Calculated properties

Crystal	Case	Method	Distance from V to its farthest first-shell neighbor [angstrom]	Lattice strain Δd/d0 of the (100) planes [%]
α-TeVO4	+1.5% biaxial strain in the (100) plane	DFT-r2SCAN	2.100	-1.075